Q: What does HSE06 give for interstitial O near the interface of SiO2 on 4H-SiC(11-20) (0.8 Å into the amorphous SiO2 from interface 1, bonded to 2 Si at charge 0, bonded to 2 Si at charge -2) (remark: one site in one model; a metastable level; includes a wider rearrangement of the stack; its rebonding leaves an atom further out short of a bond; the defect moves or rebonds away from this site; not converged with the cell's size; its depth differs with its charge; this method missed its lab check)?
A: The thermodynamic transition level ε(-1/-2) relative to the 4H-SiC valence band maximum is 2.03 eV, the -1/-2 ionization level below the CBM of 4H-SiC is 1.11 eV, the (-1/-2) charge transition level above the VBM of amorphous SiO2 is 4.42 eV and the thermodynamic transition level (-1/-2), energy below the conduction band minimum of amorphous SiO2 is 3.05 eV.